Compound; System; Theory; Remark; Result
aqueous cleavage of the Zn-O bond of Zn(OH)(H2O)2-OZn(OH)(H2O)2 (a cluster model of an oxide of In, Ga, Zn or Sn, such as IGZO or ITO) by HO2⁻ (keeping its O-O bond); 3 additional explicit waters, etchant concentration 1 mol/L, via initial coordination of the entering group to the metal; ωB97M-V/SMD//B3LYP-D4; "this method missed its lab check; includes the metal's uptake of water; the metal may hold too few waters; forms with a further bridge, which can be much lower, were left out"; E_elec rel. to isolated reactants (TS1, Zn-O formation/H transfer) -99.4 kJ/mol
aqueous etching reaction in which HF acts with H3PO4 to split the Si–N bond of Si(NH2)F2-N(SiH3)2 (a model cluster for Si3N4); associative mechanism, 3 additional explicit waters, preformed etchant complex at 1 mol/L; ωB97M-V/SMD//B3LYP-D4; "this method missed its lab check; no saddle was found, so a constrained structure stands in for it"; electronic energy of TS1 (Si–F bond formation) relative to the isolated reactants -32.6 kJ/mol
F⁻ attack on a GeH2(SiH3)-OH cluster representing SiGe with Ge–O bond rupture in aqueous medium; 1 M etchant, 3 more waters treated explicitly, associative channel; ωB97M-V/SMD//B3LYP-D4; "this method missed its lab check; no saddle was found, so a constrained structure stands in for it"; "electronic energy of TS1 (Ge–F bond formation) relative to the isolated reactants -0.4 kJ/mol; ΔE(TS2, Ge–O cleavage + H transfer) vs. separated reactants 31.1 kJ/mol"
reaction of the HF2⁻ anion with Ti(OH)3–OTi(OH)3 (model compound for TiO2) that cleaves the Ti–O linkage in water; 3 additional explicit waters, etchant concentration 1 mol/L, via initial coordination of the entering group to the metal; ωB97M-V/SMD//B3LYP-D4; "this method missed its lab check; includes the metal's uptake of water; the metal may hold too few waters; forms with a further bridge, which can be much lower, were left out"; "electronic energy of TS1 (Ti–F bond formation) relative to the isolated reactants -78.0 kJ/mol; E_el(TS2, Ti–F forming) − E_el(separated reactants) -118.3 kJ/mol; electronic energy of TS3 (Ti-O bond cleavage) relative to the separated reactants -114.6 kJ/mol"